HSEsol run on WMoNi₂ (space group P4/mmm), point defect Zr_W, site fraction 1/8 finished: electronic DOS in a window of about ±0.4 eV centered on the Fermi energy = 0.628 states/eV per atom
PBEsol run on Hf4Zr4Ir4CoNi3 (space group P-43m) finished: electronic DOS in a window of about ±0.4 eV centered on the Fermi energy = 0.896 states/eV per atom, spin polarisation in the vicinity of the Fermi level = -3.86 %, largest on-site spin moment = 0.785 μB, ΔE_mix vs. F4̄3m HfZrIrCo and F4̄3m HfZrIrNi = 1.904 meV per atom
PBEsol run on PtSeTe (space group C2/m), point defect Hᵢ⁰, 36-site supercell finished: electronic DOS in a window of about ±0.4 eV centered on the Fermi energy = 0.354 states/eV per atom
HSE06 run on δ′-Ti₂N, point defect Si_Ti, site fraction 1/20 finished: electronic DOS in a window of about ±0.4 eV centered on the Fermi energy = 0.312 states/eV per atom
r2SCAN run on Mn₄Ir₇Ge₆ (space group Im3̄m), point defect Ag_Ir (6-fold site), site fraction 1/14 (remark: not the ground state) finished: electronic DOS in a window of about ±0.4 eV centered on the Fermi energy = 0.418 states/eV per atom, spin polarisation in the vicinity of the Fermi level = 8.43 %, total magnetization of the cell = 37.26 μB, largest on-site spin moment = 4.317 μB
HSE06+D3(BJ) run on V₂CS₂ (space group R3̄m) finished: electronic DOS in a window of about ±0.4 eV centered on the Fermi energy = 0.262 states/eV per atom
LDA run on NaPd₃Ge₂ (space group Imma) finished: electronic DOS in a window of about ±0.4 eV centered on the Fermi energy = 0.262 states/eV per atom
PBEsol run on Hf3Co2Zn3 (space group P31m), Fe substituting for Co, 1 in 6 finished: electronic DOS in a window of about ±0.4 eV centered on the Fermi energy = 0.688 states/eV per atom
PBEsol run on Fe6BGe2 (space group P-62m), neutral Ge vacancy, 27-atom cell finished: electronic DOS in a window of about ±0.4 eV centered on the Fermi energy = 0.735 states/eV per atom, spin polarisation in the vicinity of the Fermi level = -31.84 %, total magnetization of the cell = 37.64 μB, largest on-site spin moment = 2.378 μB
SCAN+rVV10 run on fluorite UO₂, point defect Va_O⁰, 24-site supercell (remark: doubtful) finished: electronic DOS in a window of about ±0.4 eV centered on the Fermi energy = 1.480 states/eV per atom, spin polarisation in the vicinity of the Fermi level = 91.18 %
PBEsol run on V₃B₂ (space group P4/mbm), point defect Pb_V (6-fold site), site fraction 1/18 finished: electronic DOS in a window of about ±0.4 eV centered on the Fermi energy = 0.443 states/eV per atom
HSE06 run on Ta₂WCN₂ (space group P1) finished: electronic DOS in a window of about ±0.4 eV centered on the Fermi energy = 0.107 states/eV per atom
r²SCAN+D3(BJ) run on TaWS₂Te₂ (space group P6̄m2), point defect Nb_Ta, 11.1% Nb doping (remark: doubtful: the cells may differ in a second way, such as a distortion that only some of them made, so their differences needn't come from the stated change) finished: electronic DOS in a window of about ±0.4 eV centered on the Fermi energy = 0.579 states/eV per atom
GFN1-xTB (tight binding) run on 3R-NbSe₂ (remark: doubtful: it relaxed to a cell whose proportions differ from the given one's by over 8%) finished: electronic DOS in a window of about ±0.4 eV centered on the Fermi energy = 1.119 states/eV per atom
r²SCAN+rVV10 run on HfFe₅B₂ (space group Immm), point defect Mn_Fe (9-fold site), site fraction 1/15 finished: electronic DOS in a window of about ±0.4 eV centered on the Fermi energy = 0.394 states/eV per atom, spin polarisation in the vicinity of the Fermi level = 2.49 %, total magnetization of the cell = 32.16 μB, largest on-site spin moment = 2.426 μB
PBEsol run on Cu₂NiAlTe₄ (space group I4̄2m) finished: electronic DOS in a window of about ±0.4 eV centered on the Fermi energy = 0.654 states/eV per atom, ΔE_mix vs. I4̄2m Cu₃AlTe₄ and I4̄2m Ni₃AlTe₄ = 6.923 meV per atom
PBEsol run on TaNbCN (space group P6₃mc), point defect Nb_Ta⁰, 32-site supercell finished: electronic DOS in a window of about ±0.4 eV centered on the Fermi energy = 0.317 states/eV per atom
PBEsol run on Ta (space group P6₃/mmc) finished: electronic DOS in a window of about ±0.4 eV centered on the Fermi energy = 0.716 states/eV per atom
PBEsol run on Co₄AsSb₃ (space group Pmm2), point defect Va_Sb⁰ (site 3 of 3), 32-site supercell finished: electronic DOS in a window of about ±0.4 eV centered on the Fermi energy = 0.801 states/eV per atom
PBEsol run on CaIn₂Bi (space group P4/mmm), point defect In_Ca⁰, 32-site supercell finished: electronic DOS in a window of about ±0.4 eV centered on the Fermi energy = 0.458 states/eV per atom
PBEsol run on Sc3NiC4 (space group Immm) finished: electronic DOS in a window of about ±0.4 eV centered on the Fermi energy = 0.316 states/eV per atom
HSE03 run on YScAgCu (space group P4mm) finished: electronic DOS in a window of about ±0.4 eV centered on the Fermi energy = 0.625 states/eV per atom
PBEsol run on CrRh3 (space group Pm-3m) finished: electronic DOS in a window of about ±0.4 eV centered on the Fermi energy = 0.996 states/eV per atom, spin polarisation in the vicinity of the Fermi level = 32.60 %, largest on-site spin moment = 1.714 μB
TM run on Zr4O (space group R-3), neutral O vacancy (site 2 of 2), 30-atom cell finished: electronic DOS in a window of about ±0.4 eV centered on the Fermi energy = 0.741 states/eV per atom